Simulation summary

Task: estimate the hybrid DFT (HSE06) result for F$_{O}$–Ba$_{Hf}$ in monoclinic HfO$_2$ (space group #14) (O site in a shell of 3 Hf, mean radius 2.08 Å, charge states +2 and +1 with net moments of 1 μB and 0 μB respectively) (remark: such energies were too low in their lab check).
Answer: vertical optical emission energy, conduction band to defect, charge +2 before capture 3.67 eV

Q: What does DFT (r2SCAN) give for V$_{C}$–Be$_{C}$ in diamond (C) (total magnetization (μB): 0 for q = 0, 1 for q = -1) (remark: such energies were too low in their lab check)?
A: The vertical optical emission energy, conduction band to defect, charge 0 before capture is 2.68 eV, the vertical absorption energy for exciting an electron from the defect at charge -1 to the conduction band is 2.92 eV, the vertical emission energy for radiative hole capture at charge state -1 is 1.44 eV and the vertical hole photoionization energy of the defect in charge state 0 is 1.67 eV.

Q: What does DFT (r2SCAN) give for Sr on Zr's site in monoclinic ZrO2 (space group P21/c) (net spin 1 μB at charge -1 and 0 μB at charge -2) (remark: one charge is never the lowest (negative U); such energies were too low in their lab check)?
A: The vertical optical emission energy, conduction band to defect, charge -1 before capture is 2.31 eV.

Q: What does HISS give for Rh on Ti's site in rutile TiO2 (space group P42/mnm) (net spin 3 μB at charge +2 and 2 μB at charge +1) (remark: depends on the cell's size; such values missed their lab check)?
A: The vertical optical emission energy, conduction band to defect, charge +2 before capture is 2.60 eV.